Computed values

r2SCAN+U predicts that monoclinic Br4 Cs2 O2 Pu1 [P2$_{1}$/c, no. 14] has an unsigned quadrupole coupling constant (QCC) of O of 1.75 MHz and a frequency of the uppermost O NQR line of 0.524 MHz.

r2SCAN meta-GGA gives monoclinic Mn1 Nb1 Ti4 [C2/m, no. 12] an unsigned quadrupole coupling constant (QCC) of Mn of 22.7 MHz and a frequency of the uppermost Mn NQR line of 6.82 MHz.

r2SCAN+rVV10 gives monoclinic C1 I1 Y1 [C2/m, no. 12] an unsigned quadrupole coupling constant (QCC) of I of 137 MHz and a frequency of the uppermost I NQR line of 40.4 MHz.

r2SCAN+rVV10 gives monoclinic C$_{4}$H$_{4}$Al$_{2}$Br$_{6}$N$_{2}$ [P2$_{1}$/c, no. 14] an unsigned quadrupole coupling constant (QCC) of N of 3.10 MHz and a frequency of the uppermost N NQR line of 2.58 MHz.

r2SCAN meta-GGA gives Y6GeAs3S2 [C2/m] an unsigned quadrupole coupling constant (QCC) of S of 1.39 MHz and a frequency of the uppermost S NQR line of 0.761 MHz.

r2SCAN meta-GGA predicts that orthorhombic Al1 S1 [Pnnm, no. 58] has an unsigned quadrupole coupling constant (QCC) of S of 14.0 MHz and a frequency of the uppermost S NQR line of 7.03 MHz.

r2SCAN meta-GGA gives tetragonal Cu2 N4 Sr5 [P4/ncc, no. 130] an unsigned quadrupole coupling constant (QCC) of N of 1.08 MHz and a frequency of the uppermost N NQR line of 0.926 MHz.

r2SCAN meta-GGA gives tetragonal Ge1 Ru3 Ta2 [P4/mmm, no. 123] an unsigned quadrupole coupling constant (QCC) of Ge of 18.6 MHz and a frequency of the uppermost Ge NQR line of 3.10 MHz.

r2SCAN+U+rVV10 gives CrVO2Br2 [Pmm2] an unsigned quadrupole coupling constant (QCC) of V of 7.58 MHz and a frequency of the uppermost V NQR line of 1.58 MHz.

r2SCAN+rVV10 predicts that orthorhombic Cs1 H6 Li2 N3 [Cmcm, no. 63] has an unsigned quadrupole coupling constant (QCC) of Li of 0.206 MHz and a frequency of the uppermost Li NQR line of 0.106 MHz.

r2SCAN meta-GGA predicts that La2MgPd3Al4 [P-4m2] has an unsigned quadrupole coupling constant (QCC) of Mg of 3.82 MHz and a frequency of the uppermost Mg NQR line of 1.15 MHz.

r2SCAN meta-GGA predicts that tetragonal Co1 La2 N2 [I4/mmm, no. 139] has an unsigned quadrupole coupling constant (QCC) of Co of 20.3 MHz, a frequency of the uppermost Co NQR line of 4.32 MHz, a V$_{zz}$(N) of -0.84 ×10²¹ V/m², an EFG asymmetry parameter η at the N site of 0.22, an unsigned quadrupole coupling constant (QCC) of N of 0.414 MHz and a frequency of the uppermost N NQR line of 0.333 MHz.

r2SCAN+rVV10 predicts that orthorhombic As1 Ba1 Mg1 Sb1 Sr1 [Cmc2$_{1}$, no. 36] has an unsigned quadrupole coupling constant (QCC) of As of 63.0 MHz and a frequency of the uppermost As NQR line of 33.1 MHz.

r2SCAN+U predicts that tetragonal Cl4 Cs2 F2 Np1 [I4/mmm, no. 139] has an unsigned quadrupole coupling constant (QCC) of Cl of 6.06 MHz, a frequency of the uppermost Cl NQR line of 3.08 MHz, a V$_{zz}$(F) of 2.41 ×10²¹ V/m² and an EFG asymmetry parameter η at the F site of 0.00.

r2SCAN+U+rVV10 gives CsMnICl2 [R-3m] an unsigned quadrupole coupling constant (QCC) of Cl of 11.4 MHz and a frequency of the uppermost Cl NQR line of 6.25 MHz.

r2SCAN meta-GGA predicts that tetragonal Cu2 Gd1 Si2 [I4/mmm, no. 139] has an unsigned quadrupole coupling constant (QCC) of Cu of 7.78 MHz, a frequency of the uppermost Cu NQR line of 3.89 MHz, a V$_{zz}$(Si) of 1.36 ×10²¹ V/m² and an EFG asymmetry parameter η at the Si site of 0.04.

r2SCAN meta-GGA gives orthorhombic Ca2 N2 Sn3 Sr5 [Cmmm, no. 65] an unsigned quadrupole coupling constant (QCC) of N of 0.486 MHz and a frequency of the uppermost N NQR line of 0.377 MHz.

r2SCAN+U gives orthorhombic Fe1 Ni2 O12 P3 Sr1 [Imma, no. 74] an unsigned quadrupole coupling constant (QCC) of Ni of 1.94 MHz, a frequency of the uppermost Ni NQR line of 0.972 MHz, a V$_{zz}$(Fe) of 7.45 ×10²¹ V/m² and an EFG asymmetry parameter η at the Fe site of 0.53.

r2SCAN+rVV10 predicts that monoclinic Ba1 K1 Nb1 Se4 [P2$_{1}$/m, no. 11] has an unsigned quadrupole coupling constant (QCC) of Ba of 30.4 MHz, a frequency of the uppermost Ba NQR line of 17.1 MHz, a V$_{zz}$(Nb) of -3.39 ×10²¹ V/m², an EFG asymmetry parameter η at the Nb site of 0.52, an unsigned quadrupole coupling constant (QCC) of Nb of 26.3 MHz and a frequency of the uppermost Nb NQR line of 4.28 MHz.

r2SCAN+rVV10 gives monoclinic Al1 Cu1 Te2 [Pm, no. 6] an unsigned quadrupole coupling constant (QCC) of Al of 0.957 MHz and a frequency of the uppermost Al NQR line of 0.278 MHz.

r2SCAN+U+rVV10 predicts that trigonal Br6 In1 Mn1 Tl1 [P-31c, no. 163] has an unsigned quadrupole coupling constant (QCC) of Br of 156 MHz and a frequency of the uppermost Br NQR line of 88.5 MHz.

r2SCAN meta-GGA predicts that monoclinic double perovskite Ba$_{2}$NdNbO$_{6}$ [C2/m, no. 12] has an unsigned quadrupole coupling constant (QCC) of Nb of 5.66 MHz and a frequency of the uppermost Nb NQR line of 0.878 MHz.

r2SCAN meta-GGA gives Ca2CuNiN2 [Pmmm] an unsigned quadrupole coupling constant (QCC) of Cu of 54.2 MHz, a frequency of the uppermost Cu NQR line of 27.3 MHz, a V$_{zz}$(Ni) of -3.03 ×10²¹ V/m², an EFG asymmetry parameter η at the Ni site of 0.28, an unsigned quadrupole coupling constant (QCC) of Ni of 11.9 MHz and a frequency of the uppermost Ni NQR line of 6.01 MHz.

r2SCAN meta-GGA predicts that LaSc2Zr [Pmmm] has an unsigned quadrupole coupling constant (QCC) of Sc of 7.08 MHz, a frequency of the uppermost Sc NQR line of 1.50 MHz, a V$_{zz}$(Zr) of 6.55 ×10²¹ V/m², an EFG asymmetry parameter η at the Zr site of 0.90, an unsigned quadrupole coupling constant (QCC) of Zr of 27.9 MHz and a frequency of the uppermost Zr NQR line of 7.49 MHz.